Simulation summary

titanium disilicide (#63), C49 structure, axes a < c < b, shear on (010) along [100], all other stresses relaxed by DFT-r2SCAN → volume change (at 1.4% shear strain) 0.0 %, volume change (at 3.5% shear strain) 0.2 %, volume change (at 7% shear strain) 0.6 %, volume change (at 10.5% shear strain) 1.4 %, volume change (at 14% shear strain) 2.5 %, volume change (at 17.5% shear strain) 3.7 %
disilicon dinitride oxide (#36), sinoite structure, axes c < b < a, shear on (001) along [010], other stresses relaxed by DFT-r2SCAN → volume change (at 21% shear strain) -2.2 %, volume change (at 22.8% shear strain) -2.3 %, volume change (at 23.2% shear strain) -2.3 %, volume change (at 23.6% shear strain) -2.3 %, volume change (at 24.1% shear strain) -2.2 %, volume change (at 24.5% shear strain) -3.3 %
zirconium mononitride (#225), under [100] uniaxial compressive stress by DFT-r2SCAN → volume change (at 12% compressive strain) -7.1 %
titania (#141), anatase structure, shear on the (010) plane along [100], all other stress components relaxed by DFT-r2SCAN → volume change (at 1.4% shear strain) 0.0 %, volume change (at 3.5% shear strain) 0.0 %, volume change (at 7% shear strain) 0.0 %, volume change (at 10.5% shear strain) -0.1 %, volume change (at 14% shear strain) -0.1 %